{"compound": "trigonal AlZnAu2Mg", "space_group": "P3m1", "method": "HSE", "formation energy per atom [eV per atom]": -0.4}